Simulation summary

- bare Ti(0001), C atom (in C5HF4O2; bonded to 2 C and O, and to Ti of the surface) of reacted hexafluoroacetylacetone (enol) (split into C5HF4O2 (on Ti), 2 × F (on Ti) and H (on Ti)), coverage 0.84 per nm²: r2SCAN ΔSCF on r2SCAN+rVV10 geometries (remark: its lab check passed, but had no case like this; other products may be lower) BE(C 1s) relative to the Fermi edge with single-line experimental calibration 286.48 eV